Calculated properties

We ran DFT-r2SCAN on an O atom (bonded to 1 Ga and 2 Zn; 3.18 Å from the defect) at an O vacancy holding one H (charge -1; as H on metal; the missing O was bonded to 1 Ga and 3 Zn; nearest metals Zn at 1.4 Å, Zn at 1.9 Å, Zn at 2.0 Å, Ga at 2.3 Å and Zn at 3.3 Å) in amorphous Ga-Zn mixed oxide with a molar Ga-to-Zn ratio of 1:5 (remark: such values missed their lab check; a learned potential made the glass; it may ionize in a larger cell; metals trap two of the electrons, and in HSE06 such forms are almost never as stable as charge +1) and found that its quadrupole coupling C_Q of ¹⁷O is 5.52 MHz and its field-gradient asymmetry η is 0.47. We ran DFT-HSE06 on interstitial O in amorphous In-Ga oxide (In:Ga = 1:5) (at a site where it rests at charge 0 as a peroxide ion, with O bonded to Ga at 1.85 Å, Ga at 2.34 Å, and O bonded to Ga at 1.96 Å, In at 2.18 Å, Fermi level at the conduction band minimum, against ½O2) (remark: a learned potential made the glass; not checked against measurements, and a related check on crystals missed; one site in one model) and found that its formation energy (charge 0) is 1.10 eV. When Σ3 (112)[1-10] symmetric tilt grain boundary of CsCl-structured NiAl with substitutional Co on Ni sites (1.24 solute atoms per nm²) is calculated with DFT-PBEsol (remark: not checked against measurements; the solute's site lies off the boundary plane), the segregation energy from the same sort of site in bulk NiAl (negative if bound) (most stable site) is -0.02 eV. When an In atom (neighbours O at 2.09, 2.11, 2.18, 2.21 and 2.23 Å; nearest metal Ga at 2.88 Å; 2.44 Å from the defect) at an O vacancy (charge +1; the missing O was bonded to 3 In and 1 Ga; nearest metals In at 2.4 Å, In at 2.4 Å, In at 2.6 Å, Ga at 2.9 Å and Zn at 3.1 Å) in amorphous oxide with a metal composition of In:Ga:Zn = 1:2:1 is calculated with HSE06 on r²SCAN geometries (remark: a learned potential made the glass; it may ionize in a larger cell; this form is never the stable one in HSE06), the net s spin on the atom (in its PAW sphere) is 0.020 electrons, the net p spin on the atom (in its PAW sphere) is 0.006 electrons and the net d spin on the atom (in its PAW sphere) is 0.002 electrons.